{"compound": "Ag2La", "space_group": "No. 63", "method": "r²SCAN", "mean Bader charge (La) [e]": 1.28, "mean Bader charge (Ag) [e]": -0.64}
{"compound": "Al3CuY", "space_group": "No. 107", "method": "r²SCAN", "mean Bader charge (Y) [e]": 1.61, "mean Bader charge (Cu) [e]": -2.62, "mean Bader charge (Al) [e]": 0.34}
{"compound": "Sc5CoIn4", "space_group": "P4/mmm", "method": "r²SCAN", "mean Bader charge (Sc) [e]": 1.32, "mean Bader charge (Co) [e]": -1.65, "mean Bader charge (In) [e]": -1.24}
{"compound": "Eu2Cl5", "space_group": "No. 15", "method": "r2SCAN+rVV10", "mean Bader charge (Eu) [e]": 1.88, "mean Bader charge (Cl) [e]": -0.75}
{"compound": "In2CeRbCl6", "space_group": "No. 146", "method": "r2SCAN+U", "mean Bader charge (Rb) [e]": 0.88, "mean Bader charge (Ce) [e]": 2.09, "mean Bader charge (In) [e]": 0.80, "mean Bader charge (Cl) [e]": -0.76}
{"compound": "CaMg14MnO16", "space_group": "P4/mmm", "method": "r2SCAN+U", "mean Bader charge (Ca) [e]": 1.47, "mean Bader charge (Mg) [e]": 1.74, "mean Bader charge (Mn) [e]": 1.46, "mean Bader charge (O) [e]": -1.71}
{"compound": "La6SbTe5", "space_group": "No. 12", "method": "r2SCAN+rVV10", "mean Bader charge (La) [e]": 1.51, "mean Bader charge (Sb) [e]": -1.78, "mean Bader charge (Te) [e]": -1.46}
{"compound": "InHg2AgSe4", "space_group": "No. 121", "method": "r2SCAN+rVV10", "mean Bader charge (Ag) [e]": 0.33, "mean Bader charge (Hg) [e]": 0.43, "mean Bader charge (In) [e]": 1.14, "mean Bader charge (Se) [e]": -0.58}
{"compound": "Pt3ZrCa2Ge4", "space_group": "No. 115", "method": "r²SCAN", "mean Bader charge (Ca) [e]": 1.44, "mean Bader charge (Zr) [e]": 1.56, "mean Bader charge (Pt) [e]": -1.31, "mean Bader charge (Ge) [e]": -0.13}
{"compound": "ZnNb6Ta", "space_group": "No. 38", "method": "r²SCAN", "mean Bader charge (Ta) [e]": 0.04, "mean Bader charge (Nb) [e]": 0.12, "mean Bader charge (Zn) [e]": -0.74}
{"compound": "BiPd8As2", "space_group": "No. 2", "method": "r²SCAN", "mean Bader charge (Pd) [e]": -0.12, "mean Bader charge (Bi) [e]": 0.61, "mean Bader charge (As) [e]": 0.17}
{"compound": "Zn3Zr5Mg", "space_group": "No. 193", "method": "r²SCAN", "mean Bader charge (Mg) [e]": 1.38, "mean Bader charge (Zr) [e]": 0.80, "mean Bader charge (Zn) [e]": -1.79}